FrInO2 (I-42d, tetragonal), -2% [100] uniaxial strain by SCAN+rVV10 -> computed band gap 2.21 eV
CaMgPb (P4/nmm), at 2 GPa by LDA -> computed band gap 0.00 eV